First-principles data

Compound  Case  Functional  Remark  Result
AlMe2Cl adsorbed on chlorinated rutile TiO2(110), with 2.6 terminal Cl and 2.6 bridging Cl per nm²  molecular adsorption, coverage 0.87 nm⁻²  r2SCAN+rVV10  at best metastable, as a reacted form is lower in r2SCAN+rVV10  shortest bond from adsorbate Cl to surface Ti 2.48 Å; shortest bond from adsorbate Al to surface O 1.89 Å; largest change in Al-Cl bond length on adsorption 0.247 Å; largest change in Al-C bond length on adsorption 0.017 Å
cyclo[CH(SiCl)CHCHCHCH] adsorbed on Si/Ti-terminated C54-TiSi2(131) (axes a < b < c)  -  rev-vdW-DF2  some starts fell apart, so it may be short-lived  shortest bond from adsorbate Cl to surface Ti 2.48 Å; shortest bond from adsorbate Si to surface Ti 2.45 Å; shortest bond from adsorbate Si to surface Si 2.50 Å; shortest bond from adsorbate C to surface Si 1.98 Å; shortest bond from adsorbate C to surface Ti 2.27 Å; Cl-Si bond length within the adsorbate 2.30 Å